r2SCAN, of the electrons alone, at long wavelengths predicts that rubidium metatitanate (P21/m) has a refractive index of 1.768 and a birefringence of 0.042. r2SCAN, of the electrons alone, at long wavelengths predicts that monoclinic aluminum niobate (C2/m) has a refractive index of 1.975 and a birefringence of 0.120.